First-principles data

[r2SCAN+rVV10//rev-vdW-DF2] Al(C₂H₅)₃ adsorbed on (110)-oriented, Al/Ni-terminated NiAl after prior adsorption of 6.4 Cl atoms per nm², A = 0.94 nm² (remark: the same calculation in rev-vdW-DF2 missed its lab check on clean surfaces; the layer rearranges into a higher form than its reference, and a lower one may exist; it may split as it lands; the search may have missed a lower arrangement of the layer): adsorption energy (negative if bound) = -0.86 eV
[r2SCAN on HSE06 geometries] m-HfO₂, V_O–V_Hf complex, charge -1, spin 1/2, on the O site with 3 Hf at a mean 2.08 Å, about C1 symmetry, nucleus: O with 4 Hf at 2.14 to 2.26 Å, 2.74 Å from the atom with the most spin (remark: this charge is never the stable one; in a test radical the isotropic part was over 25% off the all-electron value): isotropic ¹⁷O hyperfine coupling a = -6.26 MHz, axial ¹⁷O hyperfine coupling b (A∥ = a + 2b) = -3.91 MHz
[ωB97X-D3(BJ)] the gas-phase reaction NH3 + Si(OCH3)(OSiH3)3 → CH3OH + Si(NH2)(OSiH3)3, second reactant: a molecular model of a methoxy group; surface modeled: silica: reaction entropy at 298 K and 1 bar = 13.3 J/(mol K), zero-point contribution to the reaction enthalpy = 1.1 kJ/mol
[ωB97M-V//ωB97X-D3(BJ)] gaseous Pd(OH), name: hydroxopalladium: change in the cation's energy on relaxing from the neutral's geometry = -0.05 eV, change in the anion's energy on relaxing from the neutral's geometry = -0.04 eV
[HSE06] YAG (Y3Al5O12) (space group Ia-3d), Ti on Al's site, on the 16a site with 6 O neighbours at a mean 1.92 Å (remark: this method missed its lab check on levels): zero phonon line (hole capture at charge 0) = 4.17 eV, relaxation energy (hole capture at charge 0) = 1.14 eV, mean phonon energy (hole capture at charge 0) = 81 meV, lower bound on the Huang Rhys factor (hole capture at charge 0) = 14.2, classical barrier to nonradiative capture (hole capture at charge 0) = 2.01 eV, emission peak if radiative (hole capture at charge 0) = 3.03 eV
[HISS] low-density amorphous InGaZnO₄ (mass density 4.75 g/cm³) containing an O_i defect, peroxide site, bond lengths at q = 0: O(1)–Ga 1.90 Å, O(1)–Ga 1.95 Å, O(2)–Zn 2.07 Å, O(2)–In 2.33 Å (remark: a learned potential made the glass; not checked against measurements, and a related check on crystals missed; a single hole may be bound too weakly; one site in one model): transition level below conduction band (0/-1) = 1.33 eV, transition level below conduction band (-1/-2) = 1.55 eV, transition level above valence band (0/-1) = 2.29 eV, transition level above valence band (-1/-2) = 2.06 eV
[PBE0-D3(BJ)//ωB97X-D3(BJ)] the gas-phase dissociation tBuOH → tBu + OH, parent molecule: tert-butanol (remark: not checked against measurements): bond dissociation energy at 0 K = 3.83 eV
[ωB97M-V/SMD//B3LYP-D4] the aqueous cleavage of the Si-Sn bond of SiH3-SnH3 (a cluster model of SiGeSn) by HF, 3 further explicit waters, etchant at 1 mol/L, associative path (remark: this method missed its lab check): electronic energy of the reactant complex relative to the separated reactants = -17.9 kJ/mol, electronic energy of the first transition state relative to the separated reactants (Si-F forms and 2 H transfers) = 23.6 kJ/mol, electronic energy of the first intermediate relative to the separated reactants (adduct) = 19.1 kJ/mol, electronic energy of the second intermediate relative to the separated reactants (with the bond broken and a new group on the center) = 14.0 kJ/mol, electronic energy of the third transition state relative to the separated reactants (2 H transfers) = 26.9 kJ/mol, electronic energy of the product complex relative to the separated reactants = -78.1 kJ/mol